1. spinel ZnCr2Se4: DFT (r2SCAN) largest phonon frequency in the Brillouin zone 300 1/cm, phonon band centre 179 1/cm, Debye temperature θ_D from the average phonon frequency 343 K, width of the largest phonon bandgap 6 1/cm, E_ZPE 33.3 meV/atom, specific heat capacity at constant volume c_V (T = 298 K) 0.336 J/g·K
2. SrZnVF6 in P312, at 300 K: r2SCAN+U frequency at 50% cumulative lattice thermal conductivity 50 1/cm, frequency at 90% cumulative lattice thermal conductivity 123 1/cm
3. CaV2O6 in C2/m, at 300 K: DFT (r2SCAN) median speed of the phonons responsible for heat conduction along the easiest heat-flow direction 3.2 km/s, τ_median of heat carriers along the axis of largest κ 1.3 ps
4. monoclinic Bi1 In1 O4 in P2/c, no. 13, T/K = 600: DFT (r2SCAN) a-axis phonon thermal conductivity κ_ph 5.7 W/m-K, lattice contribution to the b-axis thermal conductivity 4.3 W/m-K, lattice part of the thermal conductivity along c 6.0 W/m-K